First-principles data

Ge4Si5Sn3 in P31m, No. 157 was studied in PET-OMat-S (machine-learned potential), where its E_f equals 0.1 eV/atom.